* Hg3SSe2 (space group Cc): BEEF-vdW V/N 30.5 Å3/atom
* Sr6Cu2AuBi3 (space group Immm): HISS V/N 31.8 Å3/atom
* Sr4PbS5 (space group I4/mmm): PET-MAD-S 1.6 (machine-learned potential) V/N 27.5 Å3/atom
* Ti3InO (space group Pm-3m): DFT-PBEsol V/N 14.3 Å3/atom